DFT results

Compound  System  Method  Remark  Result
amorphous InGaZnO4 of low density (5.53 g/cm³)  Zn atom (bonded to 4 O; 3.71 Å from the defect) at interstitial H (charge +1; as a hydroxyl; nearest metals Ga at 2.4 Å, Ga at 2.6 Å, Zn at 2.6 Å, Zn at 2.9 Å and Ga at 3.0 Å)  r²SCAN  such values missed their lab check; a learned potential made the glass; the sign means little, as η is near 1  QCC C_Q for Zn-67 -35.0 MHz; quadrupolar asymmetry parameter ηQ 1
non-crystalline In-Zn oxide of metal composition In:Zn = 1:3  Zn atom (bonded to 4 O at 1.90 to 2.05 Å) (the higher in coupling of 2 such), defect-free, quenched sample 3  LAK on r2SCAN geometries  such values missed their lab check; a learned potential made the glass; the sign means little, as η is near 1  QCC C_Q for Zn-67 16.8 MHz